1. Ge3Nb2Ti3 (space group P63/mcm, hexagonal), vanadium-on-Ti substitution, 1 in every 12 substituted: DFT-HSE06 (remark: doubtful) net spin moment of the cell 2.439 μB
2. CdHgS4Zn2 (space group I-4, tetragonal), point defect v(Cd)[0], calculated in a cell of 32 atoms: DFT-PBEsol (remark: doubtful: the moment doesn't fit the electron count, so bands are partly filled on this k-mesh) net spin moment of the cell 0.880 μB, largest spin moment on one atom 0.097 μB
3. germanium disulfide (GeS2) (space group Fdd2, orthorhombic), point defect Fe(Ge) (site 1 of 2), 1 in every 12 substituted: HLE16 net spin moment of the cell 3.984 μB, largest spin moment on one atom 3.564 μB
4. BaCu2O2 (space group I41/amd, tetragonal), point defect Br(O), 1 in every 12 substituted: r2SCAN+D4 (remark: doubtful: the moment doesn't fit the electron count, so bands are partly filled on this k-mesh) net spin moment of the cell 0.750 μB, largest spin moment on one atom 0.131 μB
5. FrOsF6 (space group R-3), neutral F vacancy, 24-atom cell: DFT-r2SCAN (remark: doubtful: the run may have ended in a false, metastable or unconverged electronic or spin state) net spin moment of the cell 8 μB, largest spin moment on one atom 2.281 μB
6. zirconium molybdate (ZrMo2O8) (space group P-3m1, trigonal), point defect Zn(Mo), 25% Zn doping: rVV10 net spin moment of the cell 4 μB, largest spin moment on one atom 1.228 μB
7. Hf4S7Se, neutral Hf vacancy (site 2 of 4) in a sheet, 36-atom cell: DFT-r2SCAN (remark: doubtful: the moment doesn't fit the electron count, so bands are partly filled on this k-mesh) net spin moment of the cell 1 μB, largest spin moment on one atom 0.338 μB
8. CuF5Hg (space group C2/m, monoclinic), point defect Zn(Cu), 1 in every 4 substituted: r2SCAN+D3(BJ) (remark: doubtful: the moment doesn't fit the electron count, so bands are partly filled on this k-mesh) net spin moment of the cell 1.604 μB, largest spin moment on one atom 1.109 μB